Simulation summary

Compound & Case & Method & Remark & Result \\
\hline
H_i in amorphous InGaZnO₄ with a low mass density of 5.53 g/cm³ & n = 32 electron-trap sites, EF = E_CBM & HSE06 & a learned potential made the glass & percentage of sites favoring the +1 charge state energetically 97 %; percentage of sites favoring the -1 charge state energetically 3 % \\
O vacancy filled by one H in amorphous In-Ga-Zn oxide, In:Ga:Zn atomic ratio 2:1:2 & n = 19 electron-trap sites, EF = E_CBM & r2SCAN & a learned potential made the glass; not checked against measurements & percentage of sites favoring the +1 charge state energetically 100 % \\
amorphous indium gallium zinc oxide (In:Ga:Zn = 3:2:1 in atomic ratio) with interstitial hydrogen & n = 32 electron-trap sites, EF = E_CBM & DD-PBE0 & a learned potential made the glass & percentage of sites favoring the +1 charge state energetically 97 %; percentage of sites favoring the -1 charge state energetically 3 % \\
amorphous indium zinc oxide (In:Zn = 1:2 in atomic ratio) with interstitial hydrogen & n = 28 electron-trap sites, EF = E_CBM & HISS & a learned potential made the glass & percentage of sites favoring the +1 charge state energetically 100 % \\
interstitial H in amorphous In-Ga oxide (In:Ga = 1:5) & 31 sampled sites that can trap electrons, Fermi level at the conduction band minimum & HSE06 (relaxed in HSE06) & a learned potential made the glass & percentage of sites favoring the +1 charge state energetically 94 %; percentage of sites favoring the -1 charge state energetically 6 % \\
substitutional hydrogen on an oxygen site (H_O) in amorphous Ga₂O₃ & n = 24 electron-trap sites, EF = E_CBM & HSE06 & a learned potential made the glass; not checked against measurements & percentage of sites favoring the +1 charge state energetically 58 %; percentage of sites favoring the -1 charge state energetically 42 % \\
an O vacancy holding one H in amorphous In-Ga-Zn oxide (In:Ga:Zn = 1:3:2) & 23 sampled sites that can trap electrons, Fermi level at the conduction band minimum & HSE06 (relaxed in HSE06) & a learned potential made the glass; not checked against measurements & percentage of sites favoring the +1 charge state energetically 87 %; percentage of sites favoring the -1 charge state energetically 13 % \\
O vacancy filled by one H in amorphous In-Ga-Zn oxide, In:Ga:Zn atomic ratio 5:1:6 & n = 20 electron-trap sites, EF = E_CBM & DD-PBE0 & a learned potential made the glass; not checked against measurements & percentage of sites favoring the +1 charge state energetically 95 %; percentage of sites favoring the -1 charge state energetically 5 % \\